compound  space group  method  ρ0 × λ (∥ c) [10⁻¹⁶ Ω m²]  Poisson's ratio (Hill)  aggregate compressional wave velocity VP [km s⁻¹]  transverse elastic wave velocity in the polycrystal [km s⁻¹]  Debye temperature from elastic constants [K]
Al₃Rh₂Ta  P4mm  DFT-PBEsol  19.04  0.320  5.564  2.864  392.5